Compound & Space group & System & Functional & Remark & E_form [eV] \\
\hline
cubic ordered In0.75Ga0.25Sb & P-43m & neutral V_Sb, pure-element reservoirs, 32-atom supercell & DFT (PBE) & doubtful & 2.15 \\